Computed values

a 4-atom Pd cluster on bare Si(100), with buckled dimers (p(2×2)), unreacted with the surface by r²SCAN+rVV10 (remark: this method missed its lab check; an atom lies within the surface; rests on an intact structure that is metastable against reacting with the surface; the flat form isn't level) -> E(heaped or upright) − E(flat-lying) 1.04 eV
HfSiO4 [I41/amd, No. 141], P-N pair (P_Si–N_O), charge -1, spin 1/2, about C1 symmetry, nucleus: O with 1 Si at 1.61 Å and 2 Hf at 2.18 to 2.19 Å, 2.19 Å from the atom with the most spin, the higher in isotropic coupling's size of 2 such by HSE (remark: this charge is never the stable one) -> ¹⁷O HFC principal value A_ii (lowest in magnitude) 4.69 MHz, ¹⁷O HFC principal value A_ii (second largest in magnitude) 9.25 MHz, ¹⁷O A-tensor eigenvalue of largest magnitude 9.69 MHz, A_iso^core(¹⁷O) 0.18 MHz
pristine Ir(111) slab, band of the antisymmetric C-H stretch of CH3 bonded to N (2 modes per cell) at the reacting site after the step SiMe3* → SiMe2* + Me* (earlier: SiMe3(NMe2) dissociates at its bond to NMe2), in-plane cell area of 1.0 nm² by rev-vdW-DF2 (remark: the product may have lower forms) -> average length of the stretching bonds 1.105 Å
SiH3Cl on PtSi(011) (axes b < a < c), Si termination, precovered with 5.1 F per nm², in-plane cell area 1.58 nm² by rev-vdW-DF2 -> longest Si–H bond in the adsorbed species 1.49 Å, Si–Cl bond distance in the adsorbate 2.08 Å